Calculated properties

Within RPBE//rev-vdW-DF2, the reaction AlH(EtCp)* → AlH* + (EtCp)* on Al-terminated Ni2Al3(10-11) (remark: this method puts whole depositions too far uphill) is found to have a reaction energy (each species adsorbed separately) of -0.34 eV.
Within optB88-vdW//rev-vdW-DF2, the reaction ZrCpCl3* → ZrCpCl2* + Cl* on Si-terminated ZrSi2(021) (axes c < a < b) (remark: this method puts whole depositions too far uphill) is found to have a reaction energy (each species adsorbed separately) of -0.93 eV.
NH3* + O* → NH2* + OH* over the Mo/Si-terminated (110) face of tetragonal MoSi2 was studied in rev-vdW-DF2 (remark: not checked against measurements), where its reaction energy (each species adsorbed separately) equals 0.46 eV.
Within rev-vdW-DF2, the dissociation of adsorbed HI into adsorbed H and I on Rh(111) with 3.0 preadsorbed PF3 per nm² (surface cell area 1.01 nm²) (remark: not checked against measurements) is found to have a reaction energy (each species adsorbed separately) of -1.86 eV.
The reaction O-H* + O-AlMe(OiPr)* → (O)2Al(OiPr)* + CH4 (later ligand exchange; following O-H* + AlMe2(OiPr) → O-AlMe(OiPr)* + CH4; the grafted Al is bonded to one O and one OH of the surface) on OH/H-terminated Si(100)-(2×1) (one of each per dimer, all OH on the same side of the dimer row) (1.18 nm² supercell) was studied in r²SCAN+rVV10 (remark: not checked against measurements), where its reaction energy (to the separated products) equals -0.33 eV, its reaction energy (to the adsorbed products, before desorption) equals -0.47 eV and its desorption energy of the gaseous product equals 0.14 eV.
SiF(CH3)3* dissociation to Si(CH3)3* + F* at the (111) surface of platinum was studied in r²SCAN+rVV10//rev-vdW-DF2 (remark: not checked against measurements), where its reaction energy (each species adsorbed separately) equals 0.89 eV.
Within rev-vdW-DF2, the reaction Zr(CH3CH(CH2)CH3)Cp2Cl* → ZrCp2Cl* + CH3CH(CH2)CH3* on Al-terminated D023-ZrAl3(110) (remark: this method puts whole depositions too far uphill) is found to have a reaction energy (each species adsorbed separately) of -0.77 eV.
The ligand transfer F* + Hacac → acac* + HF, which hands acac to a top Al atom (originally bonded to 5 F) on AlF3 in the amorphous phase (1.39 nm² surface cell) was studied in r²SCAN+rVV10 (remark: not checked against measurements; one site of one small amorphous model; the product has a lower form), where its reaction energy (from the separated reactants to the separated products) equals 0.76 eV and its desorption energy of the gaseous product equals 1.85 eV.
Within r²SCAN+rVV10//rev-vdW-DF2, SiHCl3* → SiCl3* + H* on a RuSi(110) slab (CsCl type, Ru/Si-terminated) with a preadsorbed Si coverage of 14.4 nm⁻² (surface cell area 0.97 nm²) (remark: not checked against measurements; the surface itself rearranges) is found to have a reaction energy (each species adsorbed separately) of -0.41 eV.
The ligand transfer F* + AlCl(CH3)2 → CH3* + AlFCl(CH3), which hands CH3 to a top La atom (originally bonded to 9 F; already with 2 CH3 in place of as many F) on LaF3(0001) slab (1.33 nm² surface cell) was studied in HSE06-D3(BJ)//r²SCAN+rVV10 (remark: not checked against measurements; the ligand ends on another atom), where its reaction energy (from the separated reactants to the separated products) equals 1.00 eV and its desorption energy of the gaseous product equals 2.11 eV.
Within r²SCAN+rVV10//rev-vdW-DF2, the reaction HfH(NH2)(Cp)* → HfH(NH2)* + (Cp)* on Hf/N-terminated HfN(100) (remark: this method puts whole depositions too far uphill) is found to have a reaction energy (each species adsorbed separately) of 0.89 eV.
Within r²SCAN+rVV10//rev-vdW-DF2, the reaction Si3H8* → SiH3SiH2SiH2* + H* on Si-terminated NbSi2(10-12) precovered with 7.8 CH3 per nm² (1.53 nm² cell) (remark: not checked against measurements; the surface itself rearranges; it may split as it lands; an adsorbed state may be short-lived; may include a further rebuilding of the surface) is found to have a reaction energy (each species adsorbed separately) of -0.31 eV.
Within rev-vdW-DF2 on r²SCAN+rVV10 geometries, the reaction As-Se + NH3 → As-NH2 + H-Se of one molecule with one As-Se bond in glassy As2Se3 (site-averaged over 3 representative bonds) (remark: the same calculation in r2SCAN+rVV10 missed its lab check on reaction energies; a learned potential made the glass; at some sites the attacked bond doesn't fully break) is found to have a reaction energy (from the free gas and the empty glass, negative if favourable) of 1.16 eV.
Within r²SCAN on r²SCAN+rVV10 geometries, the reaction Si-N + HCl → Si-Cl + H-N of one molecule with one Si-N bond in glassy Hf2Si2O5N2 (at one Si–N bond (1.7 Å) chosen for its low-lying transition state, where the attacked Si has 3 O and 1 N neighbors and the leaving N has 2 Si and 2 Hf, at 88°, 121° and 142° to the bond) (remark: the same calculation in r2SCAN+rVV10 missed its lab check on reaction energies; a learned potential made the glass; the search is unsure in glasses with a metal; the attacked bond doesn't fully break) is found to have a reaction energy (from the free gas and the empty glass, negative if favourable) of 0.78 eV.
the surface reaction SiI2(a) → SiI(a) + I(a) on the Si termination of TaSi2(10-12) in the presence of 15.7 preadsorbed Si atoms per nm² (surface cell area 1.53 nm²) was studied in optB88-vdW//rev-vdW-DF2 (remark: not checked against measurements; the surface itself rearranges; the layer rearranges into a lower form than its reference; the layer is metastable), where its reaction energy (each species adsorbed separately) equals -0.23 eV.
The reaction Si-CH3 + H2S → Si-SH + CH4 of one molecule with one Si-CH3 bond in methyl-terminated OSG (SiCOH) with Me/Si ≈ 0.33 (Si30C10O55H30 cell) (site selected as typical, Si–C distance 1.84 Å, first shell of 3 O and 1 C for the attacked Si, 3 H and 1 Si for the leaving C, Si–C–neighbor angles 110°, 111°, 111°) was studied in r²SCAN+rVV10 (remark: this method missed its lab check on reaction energies; the glass is a bond-switching model), where its reaction energy (from the free gas and the empty glass, with the by-product removed to the gas, negative if favourable) equals -0.61 eV.
Within r²SCAN+rVV10//rev-vdW-DF2, the reaction CH3OH* → CH2OH* + H* on Ru(0001) precovered with 11.8 O per nm² (1.02 nm² cell) (remark: not checked against measurements) is found to have a reaction energy (each species adsorbed separately) of 0.73 eV.
the reaction (Cp)* → cyclo[CCHCHCHCH]* + H* on Ir(211) precovered with 5.5 O per nm² (1.09 nm² cell) was studied in RPBE//rev-vdW-DF2 (remark: not checked against measurements), where its reaction energy (each species adsorbed separately) equals 0.34 eV.
The etch step (*Si)SiCl3 + *Ge-Cl → *Si-*Ge + SiCl4(g), where the two that stay were already bonded before the step (SiCl4 leaving, with a neighbour's Cl; once the site has reacted with 2 HCl) on Si0.5Ge0.5(100)-(2×1), with one Cl on each dimer atom (at the Si that starts bonded to Cl at 2.04, Cl at 2.04, Cl at 2.04 and Si at 2.38 Å, whose 2.38 Å bond breaks, 1.22 nm² cell) was studied in HSE06-D3(BJ)//r²SCAN+rVV10 (remark: r2SCAN+rVV10 missed its lab check on desorption; includes the strain of a crowded layer; may include the relief of strain in an etched pit; one random arrangement of the alloy), where its reaction energy (to the separated products) equals 0.98 eV and its desorption energy of the gaseous product equals 0.33 eV.
Within RPBE//rev-vdW-DF2, adsorbed AlCl4 → adsorbed AlCl3 + adsorbed Cl on θ-CuAl2(101) with Al/Cu termination (remark: this method puts whole depositions too far uphill) is found to have a reaction energy (each species adsorbed separately) of -0.49 eV.
hydrogen loss from adsorbed SiH2Cl2 (SiH2Cl2* → SiHCl2* + H*) on the Si-terminated C54-TiSi2(111) slab carrying 1.7 preadsorbed C6H6/nm² (surface cell area 1.82 nm²) was studied in RPBE//rev-vdW-DF2 (remark: not checked against measurements; it may split as it lands), where its reaction energy (each species adsorbed separately) equals -0.56 eV.
Within r²SCAN+rVV10//rev-vdW-DF2, adsorbed CH2C(CH)N splitting into adsorbed CH2CN and CH on the η2-CuAl(001) slab (Al/Cu-terminated, axes b < c < a) (remark: not checked against measurements; the surface itself rearranges) is found to have a reaction energy (each species adsorbed separately) of -0.32 eV.
CH3NCH2* dissociation to CH3NCH* + H* on the CoSi2(110) surface exposing both Co and Si was studied in r²SCAN+rVV10//rev-vdW-DF2 (remark: not checked against measurements), where its reaction energy (each species adsorbed separately) equals 0.03 eV.
Within optB88-vdW//rev-vdW-DF2, the ligand-dissociation step Ni(CH3CH(CH3)NCHCHNC(CH3)CH3)* ⟶ Ni* + CH3CH(CH3)NCHCHNC(CH3)CH3* at the Ni(111) surface (remark: this method puts whole depositions too far uphill) is found to have a reaction energy (each species adsorbed separately) of 0.26 eV.